Computed values

tetragonal YNi4Cu8 intermetallic (I4/mmm, #139) by r2SCAN meta-GGA => shear modulus 59.2 GPa, elastic modulus 158 GPa, negative ratio of transverse to axial strain 0.33, mass density 8.54 g/cm3, incompressibility K 156 GPa, universal elastic anisotropy index 0.60
triclinic Sc3MgZr4 intermetallic (P-1, #2) by r2SCAN meta-GGA => interband contribution to ε2 at 3 eV 13, interband contribution to ε2 at 5 eV 6.3
monoclinic Hg3GeS2F6 (C2/m, #12) by r2SCAN meta-GGA => band gap Eg neglecting spin-orbit coupling (r2SCAN) 3.26 eV
orthorhombic Cr2Ni3Pt3 intermetallic (Pmmm, #47) by r2SCAN meta-GGA => Bader partial charge averaged over Cr sites 1.05 e, Bader partial charge averaged over Ni sites 0.07 e, Bader partial charge averaged over Pt sites -0.77 e
tetragonal HfAg3Zn12 intermetallic (P4/mmm, #123) by r2SCAN meta-GGA => Drude plasma frequency 5.74 eV, Fermi velocity vF (rms) 9.23 ×10⁵ m/s, interconnect figure of merit ρλ 14.5 ×10⁻¹⁶ Ω m², ωp,min 3.43 eV, max. plasma freq. 6.59 eV, best-axis ρλ 11.2 ×10⁻¹⁶ Ω m²
hexagonal Zr3RuRh2Ga3 intermetallic (P-62m, #189) by r2SCAN meta-GGA => unscreened free-carrier plasma energy ħω_p 2.62 eV, minimum principal-axis bare plasma energy ħω_p,min 2.43 eV, lowest plasmon excitation energy 15.77 eV, percentage of solar radiation absorbed by an opaque slab 48 %, visible light transmittance of a 10 nm film 20 %, width of the hyperbolic frequency range 0.00 eV
cubic palladium tin antimonide PdSnSb (F-43m, #216), 119Sn Mössbauer effect by r2SCAN meta-GGA => chemical isomer shift of tin relative to SnO2 or CaSnO3 2.53 mm/s, QS(Sn) 0.00 mm/s
orthorhombic La2Mg4CoCu intermetallic (Amm2, #38) by r2SCAN meta-GGA => occupation n_3d per Cu atom 9.8, barycentre of the filled part of the Cu 3d band referenced to the Fermi energy -3.20 eV
cubic lithium vanadium sulfide Li3VS4 (P-43m, #215) by HSE06 hybrid DFT => computed smallest direct band-gap energy Eg,dir 3.26 eV, computed band gap in the presence of spin-orbit coupling 2.98 eV
triclinic PdPS4 (P-1, #2) by r2SCAN+rVV10 => Drude plasma frequency 1.63 eV, Fermi velocity vF (rms) 2.01 ×10⁵ m/s, interconnect figure of merit ρλ 42.3 ×10⁻¹⁶ Ω m², ωp,min 0.76 eV, max. plasma freq. 2.19 eV, best-axis ρλ 26.8 ×10⁻¹⁶ Ω m²
CaFe2F10 (Pc) by r2SCAN+U => Bader partial charge averaged over Ca sites 1.73 e, Bader partial charge averaged over Fe sites 2.25 e, Bader partial charge averaged over F sites -0.62 e
Cs4Ag6S5 (P31m) by r2SCAN+rVV10 => hole effective mass in the ab plane 1.8 mₑ, c-axis hole effective mass 4.4 mₑ
trigonal potassium magnesium nickel fluoride K3MgNi2F9 (P-3m1, #164) by HSE06 hybrid DFT => computed band-gap energy 6.47 eV
tetragonal titanium antimonide Ti11Sb5 (I422, #97) by r2SCAN meta-GGA => Bader partial charge averaged over Ti sites 0.79 e, Bader partial charge averaged over Sb sites -1.74 e
Sr5AgGa2 (I4/mcm) by r2SCAN meta-GGA => real part of the dielectric function at 633 nm -5.5, imaginary part of the relative permittivity at 633 nm 14
delafossite platinum cobaltate by r2SCAN+U => real part of the dielectric function at 633 nm 5.3, imaginary part of the relative permittivity at 633 nm 4.6
Ag3Al (Imm2) by r2SCAN meta-GGA => mean atomic volume 16.7 Å3/atom
Sc2ZnAs (Amm2) by r2SCAN meta-GGA => second-order elastic constant C11 173 GPa, second-order elastic constant C12 76.2 GPa, second-order elastic constant C13 35.1 GPa, second-order elastic constant C22 135 GPa, second-order elastic constant C23 53.3 GPa, second-order elastic constant C33 192 GPa
MgSO4 (Pnma) by r2SCAN meta-GGA => band gap Eg neglecting spin-orbit coupling (r2SCAN) 6.82 eV
trigonal Li2Sr3Tl intermetallic (P-3m1, #164) by r2SCAN meta-GGA => average Bader volume per Li atom 5.4 Å^3, average Bader volume per Sr atom 27.7 Å^3, average Bader volume per Tl atom 83.0 Å^3
tetragonal calcium iridium palladium silicide CaIrPdSi2 (I-4m2, #119) by r2SCAN meta-GGA => occupation n_5d per Ir atom 8.2, barycentre of the filled part of the Ir 5d band referenced to the Fermi energy -3.49 eV, occupation n_4d per Pd atom 9.3, barycentre of the filled part of the Pd 4d band referenced to the Fermi energy -4.44 eV, occupation n_3p per Si atom 3.1, barycentre of the filled part of the Si 3p band referenced to the Fermi energy -4.06 eV
trigonal zirconium tin oxide ZrSn2O6 (P-31m, #162) by r2SCAN meta-GGA => EFG tensor eigenvalue Vzz for Zr 0.38 ×10²¹ V/m², quadrupole asymmetry parameter for zirconium 0.00, magnitude of the Zr quadrupole coupling constant 1.62 MHz, highest NQR transition frequency for Zr 0.487 MHz, EFG tensor eigenvalue Vzz for Sn 4.59 ×10²¹ V/m², quadrupole asymmetry parameter for tin 0.00
monoclinic barium bismuth fluoride BaBiF7 (P21/c, #14) by r2SCAN meta-GGA => magnitude of the Bi quadrupole coupling constant 81.6 MHz, highest NQR transition frequency for Bi 13.0 MHz
tetragonal CuAmOSe (P4/nmm, #129) by r2SCAN meta-GGA => magnetic moment per atom 1.50 Bohr magnetons per atom